triclinic Ca16Hf15TeO48 (space group P1, triclinic) | r2SCAN, from the elastic constants | longitudinal sound speed of a polycrystal 6.52 km/s | shear sound speed of a polycrystal 3.71 km/s | Debye temperature from the elastic constants 525 K
hexagonal Hf4Ag2AlN2 (space group P6_3/mmc, hexagonal) | r2SCAN, from the elastic constants | longitudinal sound speed of a polycrystal 4.71 km/s | shear sound speed of a polycrystal 2.61 km/s | Debye temperature from the elastic constants 342 K
triclinic GeMo31O47N (space group P1, triclinic) | r2SCAN+U, from the elastic constants | longitudinal sound speed of a polycrystal 6.49 km/s | shear sound speed of a polycrystal 3.05 km/s | Debye temperature from the elastic constants 433 K
KCa2La2Fe2TiSbO12 (space group P-1) | r2SCAN, from the elastic constants | longitudinal sound speed of a polycrystal 5.19 km/s | shear sound speed of a polycrystal 3.09 km/s | Debye temperature from the elastic constants 421 K
Ag2HgSnTe4 (space group P-42m) | r2SCAN+rVV10, from the elastic constants | longitudinal sound speed of a polycrystal 3.02 km/s | shear sound speed of a polycrystal 1.34 km/s | Debye temperature from the elastic constants 139 K
ScNi3 (space group P41212) | r2SCAN, from the elastic constants | longitudinal sound speed of a polycrystal 5.98 km/s | shear sound speed of a polycrystal 3.14 km/s | Debye temperature from the elastic constants 447 K
rhombohedral Ca2Sn3GeP4 (space group R-3m, rhombohedral) | r2SCAN, from the elastic constants | longitudinal sound speed of a polycrystal 4.73 km/s | shear sound speed of a polycrystal 2.89 km/s | Debye temperature from the elastic constants 321 K
La2Y68Hf3Mo11O144 (space group P1) | r2SCAN, from the elastic constants | longitudinal sound speed of a polycrystal 6.68 km/s | shear sound speed of a polycrystal 3.54 km/s | Debye temperature from the elastic constants 492 K
triclinic AuGe7V16O48 (space group P1, triclinic) | r2SCAN+U, from the elastic constants | longitudinal sound speed of a polycrystal 7.49 km/s | shear sound speed of a polycrystal 3.96 km/s | Debye temperature from the elastic constants 591 K
orthorhombic zinc pyroarsenate (Zn2As2O7) (space group Fdd2, orthorhombic) | r2SCAN, from the elastic constants | longitudinal sound speed of a polycrystal 5.59 km/s | shear sound speed of a polycrystal 2.88 km/s | Debye temperature from the elastic constants 413 K
monoclinic In4AlN5 (space group Cm, monoclinic) | r2SCAN, from the elastic constants | longitudinal sound speed of a polycrystal 6.11 km/s | shear sound speed of a polycrystal 3.20 km/s | Debye temperature from the elastic constants 435 K